Calculated properties

PBEsol predicts that Ti4PtNi3Si4 in Pm (+2.4% biaxial strain in the (001) plane) has a strain-induced change in total energy of 15.80 meV/atom and an average in-plane normal stress (+ tensile, − compressive) of 7.655 GPa.

SevenNet-0 (machine-learned potential) gives beta-ZrMo₂O₈ (ε_[100] = -2%, uniaxial) a strain-induced change in total energy of 1.242 meV/atom and a σ_uniaxial (tensile > 0) of -1.351 GPa.